{"compound": "YbCr2Si2", "space_group": "I4/mmm, #139", "system": "(100) surface plane, 5.6 Å film", "method": "SevenNet-l3i5 (machine-learned potential)", "surface formation energy [J m⁻²]": 1.75}
{"compound": "TaVSi", "space_group": "Pnma, #62", "system": "(001) surface plane, 7.8 Å film", "method": "r2SCAN+SOC", "remark": "doubtful: it includes the strain energy of another functional's geometry", "surface formation energy [J m⁻²]": 3.01}
{"compound": "In3Te", "space_group": "R-3m, #166", "system": "(11-20) surface plane, 8.2 Å film", "method": "r2SCAN+SOC", "surface formation energy [J m⁻²]": 0.32}
{"compound": "PtAg2", "space_group": "P-3m1, #164", "system": "(10-11) surface plane, 4.6 Å film", "method": "EAM (force field)", "surface formation energy [J m⁻²]": 1.57}